Computed values

Q: What does DFT-HSE06 give for the point defect Ru(Ti) in rutile TiO2 (charge +1, spin 3/2, about D2h symmetry, nucleus: Ti with 6 O at 1.90 to 2.00 Å, 3.01 Å from the atom with the most spin, mean of 2 alike) (remark: not checked against measurements)?
A: The CQ(⁴⁷Ti) is -16.9 MHz and the EFG asymmetry parameter η is 0.00.

Task: estimate the DFT-HSE06 result for a Ti(Hf)-Al(Hf) pair in ZrHfO4 [Pc, #7] (polar orthorhombic phase, Hf and Zr in alternate (001) planes, charge -2, spin 1/2, about C1 symmetry, nucleus: Ti with 6 O at 1.98 to 2.19 Å, part of the defect and with the most spin) (remark: not checked against measurements).
Answer: CQ(⁴⁷Ti) 45.0 MHz and EFG asymmetry parameter η 0.32

Task: estimate the DD-PBE0 on HSE06 geometries result for a F(i)-Ti(Zr) pair in monoclinic ZrO2 (charge -2, spin 1/2, about C1 symmetry, nucleus: Ti with 7 O at 1.97 to 2.44 Å, part of the defect and with the most spin) (remark: not checked against measurements).
Answer: CQ(⁴⁷Ti) 38.0 MHz

Task: estimate the DD-PBE0 on HSE06 geometries result for a Ti(Hf)-Al(Hf) pair in baddeleyite-type HfO2 (charge 0, spin 1/2, about C1 symmetry, nucleus: Ti with 7 O at 1.89 to 2.31 Å, part of the defect, 2.24 Å from the atom with the most spin) (remark: not checked against measurements; a lower, rearranged state exists).
Answer: CQ(⁴⁷Ti) 42.3 MHz

Q: What does DFT-HSE06 give for Ti on Si's site next to interstitial C in 4H-SiC [P63mc] (4H polytype, charge -1, spin 1/2, on the quasi-cubic site of Si, about Cs symmetry, nucleus: Ti with 5 C at 1.91 to 2.09 Å, part of the defect, 1.91 Å from the atom with the most spin) (remark: not checked against measurements)?
A: The CQ(⁴⁷Ti) is -48.1 MHz and the EFG asymmetry parameter η is 0.20.

Task: estimate the DFT-HSE06 result for a Ti(Si)-C(Si) pair in beta-Si3N4 (charge -3, spin 1/2, about C1 symmetry, nucleus: Ti with 4 N at 1.91 to 2.07 Å, part of the defect and with the most spin) (remark: not checked against measurements; the sign means little, as η is near 1).
Answer: CQ(⁴⁷Ti) 30.5 MHz and EFG asymmetry parameter η 0.91

Task: estimate the r2SCAN on HSE06 geometries result for a Ti(Mg)-Li(Mg) pair in MgO (charge 0, spin 1/2, about Cs symmetry, nucleus: Ti with 6 O at 1.97 to 2.13 Å, part of the defect and with the most spin) (remark: not checked against measurements).
Answer: CQ(⁴⁷Ti) 31.2 MHz